First-principles data

* ordered Zn1.5Hg0.5WO4 [#1]: DFT-PBEsol (remark: doubtful: the cell and its end members may not have kept one structure) energy of mixing from Zn2WO4 and Hg2WO4 in the C2/c structure -44.11 meV/atom